amorphous gallium zinc oxide with an atomic Ga:Zn ratio of 1:2, Zn atom (bonded to 4 O; 2.61 Å from the defect) at interstitial H (charge +1; as a hydroxyl; nearest metals Zn at 2.5 Å, Ga at 2.5 Å, Zn at 2.6 Å, Zn at 2.9 Å and Zn at 3.1 Å) by HSE06 on r²SCAN geometries (remark: such values missed their lab check; a learned potential made the glass) -> C_Q(⁶⁷Zn) -32.8 MHz
amorphous In-Ga-Zn-O (In:Ga:Zn = 1:4:1), Zn atom (bonded to 4 O at 1.92 to 2.04 Å), defect-free, quenched sample 6 by HSE06 on r²SCAN geometries (remark: such values missed their lab check; a learned potential made the glass) -> C_Q(⁶⁷Zn) -22.9 MHz